Computed values

When fcc Ir(110) with an O coverage of 8.0 atoms/nm², randomly deposited and annealed (mean of 2 realizations, slab cross-section 125 Å²) is calculated with LAK + Boltzmann transport (remark: the same calculation in r2SCAN missed its lab check), the complement of the specularity parameter, 1 - p (0 for specular scattering) is 0.586, the excess resistivity × film thickness per surface, thick-film limit, mean over current directions is 4.15 μΩ cm nm, the resistivity size-effect coefficient per surface, Δρ × t, thick-film limit, transport along [1-10] is 3.11 μΩ cm nm and the resistivity size-effect coefficient per surface, Δρ × t, thick-film limit, transport along [001] is 5.19 μΩ cm nm.

When RuAl(110), CsCl structure type, smooth bare surface ((1×1) surface cell) is calculated with LAK + Boltzmann transport (remark: the same calculation in r2SCAN missed its lab check on pure metals), the complement of the specularity parameter, 1 - p (0 for specular scattering) is 0.407, the excess resistivity × film thickness per surface, thick-film limit, mean over current directions is 4.46 μΩ cm nm, the resistivity size-effect coefficient per surface, Δρ × t, thick-film limit, transport along [001] is 0.48 μΩ cm nm, the resistivity size-effect coefficient per surface, Δρ × t, thick-film limit, transport along [1-10] is 8.43 μΩ cm nm, the unrelaxed 1 − p, with p the Fuchs specularity parameter (0 for specular reflection) is 0.408 and the excess resistivity × film thickness per surface, thick-film limit, assuming completely diffuse surface scattering is 10.95 μΩ cm nm.

We ran r2SCAN + Boltzmann transport on bcc Mo(211) roughened by 0.25 monolayer of its own atoms on random lattice sites (mean of 2 realizations, slab cross-section 146 Å²) (remark: this method missed its lab check) and found that its complement of the specularity parameter, 1 - p (0 for specular scattering) is 0.742, its excess resistivity × film thickness per surface, thick-film limit, mean over current directions is 8.51 μΩ cm nm, its resistivity size-effect coefficient per surface, Δρ × t, thick-film limit, transport along [1-1-1] is 7.55 μΩ cm nm and its resistivity size-effect coefficient per surface, Δρ × t, thick-film limit, transport along [01-1] is 9.47 μΩ cm nm.

When CsCl-type RuSi(110) with 15.6 O atoms per nm², deposited at random and annealed (mean of 2 samples, 96 Å² surface cell) is calculated with PBEsol + Boltzmann transport (remark: the same calculation in r2SCAN missed its lab check on pure metals; a wider cell would probably scatter more), the complement of the specularity parameter, 1 - p (0 for specular scattering) is 0.651, the excess resistivity × film thickness per surface, thick-film limit, mean over current directions is 20.20 μΩ cm nm, the resistivity size-effect coefficient per surface, Δρ × t, thick-film limit, transport along [001] is 18.18 μΩ cm nm and the resistivity size-effect coefficient per surface, Δρ × t, thick-film limit, transport along [1-10] is 22.21 μΩ cm nm.